Q: What does DFT-r2SCAN give for ScZnIn2 (Cmcm)?
A: The average DOS within approximately ±0.4 eV of the Fermi level is 0.398 states/eV per atom.

Q: What does HSE12 give for a (100)-oriented In8Sn3 surface (C2/m) (10.2 Å slab)?
A: The average DOS within approximately ±0.2 eV of the Fermi level is 0.316 states/eV per atom.

Task: estimate the vdW-DF3-opt2 result for substitutional Pb on the Mg site in gamma-magnesium orthogermanate (1 out of 16).
Answer: substitutional energy 6.18 eV

Q: What does DFT-PBEsol give for a (110)-oriented film of Ru2Co2NiSi10 (slab thickness of about 9 Å, surface indexed in the ordered cell)?
A: The average DOS within approximately ±0.2 eV of the Fermi level is 0.422 states/eV per atom.

Q: What does DFT-HSE06 give for a (110)-oriented MnFe3PtNi3 surface (P4mm) (7.3 Å slab)?
A: The average DOS within approximately ±0.2 eV of the Fermi level is 0.246 states/eV per atom, the spin polarisation near the Fermi level is -24.25 % and the largest local spin magnetic moment μ_spin is 4.318 μ_B.

Q: What does DFT-r2SCAN give for substitutional Se on the Br site (site 2 of 2) in RbK2SbBr6 (R3) (1 out of 18)?
A: The total magnetization of the cell is 1 μ_B and the largest local spin magnetic moment μ_spin is 0.178 μ_B.

Q: What does DFT-PBEsol give for Mg3TiCo2Rh2 (P-4m2)?
A: The average DOS within approximately ±0.4 eV of the Fermi level is 0.829 states/eV per atom and the mixing enthalpy with respect to P4/mmm Mg3TiRh4 and P4/mmm Mg3TiCo4 is 9.498 meV/atom.

Q: What does Hartree-Fock give for ordered MgPb3Te2.5S0.5Se (P1) (remark: doubtful: it includes the strain energy of another functional's geometry)?
A: The mixing enthalpy with respect to Cm MgPb3S3Se and Cm MgPb3Te3Se is -0.700 meV/atom.

Q: What does PET-MAD-S 1.6 (machine-learned potential) give for the (001) surface of PdHg (P213) (13.0 Å film)?
A: The γ_surf is 0.65 J/m^2.

Q: What does PET-OMAD-S (machine-learned potential) give for ordered ScAgTiSe3.5S0.5 (Cm)?
A: The formation energy is -1.11 eV atom⁻¹.

Task: estimate the DFT-PBEsol result for a neutral Sr-on-Y antisite (site 3 of 3) in SrY3In4 (P4/mmm) (32-atom cell, from the pure elements).
Answer: E_f 0.52 eV

Task: estimate the PET-OMat-S (machine-learned potential) result for the (10-10) surface of CoAg2Cu3 (P-3m1) (4.6 Å film).
Answer: γ_surf 1.15 J/m^2

Task: estimate the DFT (LDA) result for A15 Nb3Pt.
Answer: average DOS within approximately ±0.4 eV of the Fermi level 1.121 states/eV per atom

Q: What does r2SCAN-L give for Ag5AuGe2 (Amm2) (remark: doubtful: it includes the strain energy of another functional's geometry)?
A: The formation energy is 0.14 eV atom⁻¹.

Q: What does DFT (LDA) give for a (110)-oriented Ti5CN4 surface (I4/mmm) (8.4 Å slab)?
A: The work function Φ is 3.22 eV.

Task: estimate the r2SCAN+D3(BJ)-ATM result for substitutional W on the In site in rock-salt indium monoarsenide (1 out of 16) (remark: doubtful: it includes the strain energy of another functional's geometry).
Answer: substitutional energy 1.30 eV

Task: estimate the r2SCAN+SOC result for a (10-10)-oriented ordered Ba0.5Sr0.5 surface (P-3m1) (7.4 Å slab).
Answer: work function Φ 2.37 eV

Q: What does PET-OMAD-S (machine-learned potential) give for the (100) surface of TiTaNb (I4mm) (4.9 Å film)?
A: The γ_surf is 2.16 J/m^2.

Task: estimate the DFT-r2SCAN result for substitutional O on the S site (site 4 of 4) in Sc5S7 (C2/m) (1 out of 21).
Answer: length of lattice vector a 11.95 angstrom, b-axis length 3.547 angstrom, lattice parameter c 11.13 angstrom, ⟨d_NN⟩ (dopant site, 5-fold coordination) 2.435 angstrom and change in cell volume per atom -1.593 %

Q: What does DFT-r2SCAN give for substitutional O on the B site in aluminium diboride (P6/mmm) (with 3.12% oxygen)?
A: The average DOS within approximately ±0.4 eV of the Fermi level is 0.123 states/eV per atom.

Task: estimate the PET-OMat-S (machine-learned potential) result for a neutral Rh antisite on the Al site in Ca2Rh3Al (R-3m) (24-atom simulation cell, with respect to the elemental phases).
Answer: E_f 1.26 eV

Task: estimate the DFT (LDA) result for the (001) surface of ScPdIn2 (Cmcm) (7.3 Å film) (remark: doubtful: the differences between the cells may be largely numerical noise or rounding).
Answer: work function Φ 4.01 eV

Task: estimate the DFT-PBEsol result for substitutional Ag on the W site in inverse trirutile WV2O6 (1 out of 4).
Answer: substitutional energy 3.87 eV

Task: estimate the DD-RSH-CAM result for Ba substituting for Mg in Mg2C3 (Pnnm) (1 in 12).
Answer: calculated maximum bandgap in the neighbourhood of the Fermi energy 2.546 eV and calculated E_LUMO − E_HOMO 2.546 eV

Task: estimate the HSE06+D3 result for an ultrathin sheet of GaBNP (C2/m) (1 layer thick).
Answer: calculated direct band gap 3.187 eV

Q: What does DFT-HSE06 give for Cd substituting for Al in NbNi2Al (P63/mmc) (1 in 8) (remark: doubtful: the average over energy may be far from the value at the Fermi level itself, and can even change the other way)?
A: The average DOS within approximately ±0.4 eV of the Fermi level is 0.350 states/eV per atom.

Q: What does DFT-PBEsol give for a neutral Ni antisite on the Zr site in Zr3PtNi2Zn3 (P31m) (27-atom supercell)?
A: The average DOS within approximately ±0.4 eV of the Fermi level is 0.701 states/eV per atom.

Q: What does DFT-r2SCAN give for a neutral Mn vacancy (next to 6 Mn) in Nb3Mn8Si (P3m1) (36-atom cell) (remark: doubtful)?
A: The average outward relaxation of the first-neighbor shell around the defect is -0.206 angstrom and the displacement d_max of the most displaced host atom is 0.260 angstrom.

Q: What does DFT-r2SCAN give for YMn3Al2Ga2O12 (C2/m) (remark: not the ground state)?
A: The bulk modulus K is 227 GPa.

Task: estimate the MVS result for a (10-10)-oriented InGa3Al2N6 surface (P31m) (9.6 Å slab).
Answer: IP 6.33 eV

Task: estimate the WC result for a (100)-oriented NiCu2Al surface (I-4m2) (9.1 Å slab).
Answer: average DOS within approximately ±0.2 eV of the Fermi level 0.464 states/eV per atom

Task: estimate the DFT-PBEsol result for a (100)-oriented NbPt2 surface (Immm) (7.0 Å slab).
Answer: γ_surf 2.61 J/m^2